{"compound": "elementary step CH3C(CH)O* → CH3CCH* + O* at the Co/Si-terminated (110) surface of CoSi2", "method": "optB88-vdW//rev-vdW-DF2", "remark": "the same calculation in rev-vdW-DF2 missed its lab check", "activation barrier from the adsorbed reactant [eV]": 0.51}
{"compound": "reaction Rh(EtCp)(chd)* → Rh(cyclo[C(CHCH3)CHCHCHCH])(chd)* + H* on Rh(211) precovered with 7.9 O per nm²", "system": "1.78 nm² cell, chd: 1,3-cyclohexadiene", "method": "RPBE//rev-vdW-DF2", "remark": "the layer rearranges into a higher form than its reference, and a lower one may exist; an adsorbate's ring lies on the surface, and has nearly left its metal; the reactant is unbound in this method, so this means little", "activation barrier from the adsorbed reactant [eV]": 0.95}
{"compound": "the reaction Ir(acac)3* → Ir(CH3C(O)CC(CH3)O)(acac)2* + H* on Ir(211) precovered with 5.5 H per nm²", "system": "1.82 nm² cell, acac: acetylacetonate", "method": "r²SCAN+rVV10//rev-vdW-DF2", "remark": "the same calculation in rev-vdW-DF2 missed its lab check on clean surfaces' barriers", "activation barrier from the adsorbed reactant [eV]": 1.02, "energy of the transition state less that on the clean surface, both relative to the gas [eV]": 1.85}
{"compound": "reaction RuCp2* → Ru(cyclo[CCHCHCHCH])(Cp)* + H* on Al-terminated RuAl(100) precovered with 3.1 CH3CH(CH2)CH3 per nm²", "system": "surface cell area 1.61 nm²", "method": "RPBE//rev-vdW-DF2", "remark": "the saddle has no imaginary mode on a rigid slab; the reactant is unbound in this method, so this means little", "activation barrier from the adsorbed reactant [eV]": 1.95}
{"compound": "reaction Mo(PhEt)2* → Mo(PhEt)* + PhEt* on Mo(110) precovered with 9.1 CO per nm²", "system": "1.75 nm² cell, PhEt: ethylbenzene", "method": "rev-vdW-DF2", "remark": "this method missed its lab check on clean surfaces' barriers; includes a transfer of charge that depends on the cell, and is probably overstated; the path may rise further; only an estimate, as no saddle converged", "activation barrier from the adsorbed reactant [eV]": 0.96}
{"compound": "elementary step HfHNF* → HfHN* + F* at the Hf/N-terminated (100) surface of HfN", "method": "RPBE//rev-vdW-DF2", "activation barrier from the adsorbed reactant [eV]": 1.16}
{"compound": "reaction chd* → cyclo[CH2CHCHCHCHCH]* + H* on Ru(0001) precovered with 1.9 chd per nm²", "system": "1.59 nm² cell, chd: 1,3-cyclohexadiene", "method": "optB88-vdW//rev-vdW-DF2", "remark": "the same calculation in rev-vdW-DF2 missed its lab check on clean surfaces' barriers", "activation barrier from the adsorbed reactant [eV]": 0.14}
{"compound": "cyclo[CH(SiH)CHCHCHCH]* → cyclo[CH(Si)CHCHCHCH]* + H* step on tetragonal MoSi2(110) (Mo/Si termination)", "method": "RPBE//rev-vdW-DF2", "activation barrier from the adsorbed reactant [eV]": 0.48}
{"compound": "CH3CNCH3* → CH3NCCH2* + H* on the Al-terminated Ni2Al3(10-11) surface", "method": "RPBE//rev-vdW-DF2", "activation barrier from the adsorbed reactant [eV]": 1.23}
{"compound": "loss of the N(CH3)2 ligand from Al(N(CH3)2)Cl2* to form AlCl2* and N(CH3)2* on the Al-terminated (100) surface of NiAl", "method": "rev-vdW-DF2", "remark": "this method missed its lab check", "activation barrier from the adsorbed reactant [eV]": 0.87, "energy of the transition state relative to the gas-phase reactant [eV]": -2.21}